According to r2SCAN meta-GGA, a Ga atom (bonded to 4 O; 3.19 Å from the defect) at interstitial H (charge +1; as a hydroxyl; nearest metals Zn at 2.3 Å, Ga at 2.4 Å, Zn at 2.8 Å, Zn at 2.9 Å and Zn at 3.1 Å) in low-density a-InGaZnO$_4$ model with ρ = 5.53 g·cm⁻³ (remark: not checked against measurements; a learned potential made the glass; without the cell's charged background, about 0.2 eV higher per unit of positive charge; with the core hole its sign may differ) has an initial-state Ga 1s core-level binding energy shift relative to the Ga average in the defect-free film of 0.12 eV and a defect-induced initial-state shift in the Ga 1s binding energy of the same atom of 0.11 eV.